DFT (r2SCAN) predicts that Mg2SrBa in P4/mmm, no. 123 has a plasma energy of 3.69 eV, a root-mean-square Fermi velocity of 4.83 ×10⁵ m/s, a product of resistivity and mean free path of 18.9 ×10⁻¹⁶ Ω m², a plasma frequency along the direction where it is lowest of 3.63 eV, a Drude plasma energy (maximum over directions) of 3.82 eV and a resistivity–mean free path product along the best axis of 17.8 ×10⁻¹⁶ Ω m².

DFT (r2SCAN) gives Mo2Al13 in P-1 an interband ε2 at 3 eV of 33 and an interband ε2 at 5 eV of 8.4.

r²SCAN shifted to the HSE06 gap predicts that Mg2SnS4 in Pnma has a n∞ of 2.28, a high-frequency dielectric constant ε∞ of 5.21, a refractive index at 589 nm of 2.39, an optical anisotropy Δn in the long-wavelength limit of 0.152, a birefringence (λ = 589 nm) of 0.181 and an Abbe's number of 15.

r²SCAN+U gives MoSnCrO6 in P42nm, no. 102 an average atomic basin volume of chromium from Bader analysis of 7.8 Å3, an average atomic basin volume of tin from Bader analysis of 9.8 Å3, an average atomic basin volume of molybdenum from Bader analysis of 9.4 Å3 and an average atomic basin volume of oxygen from Bader analysis of 12.1 Å3.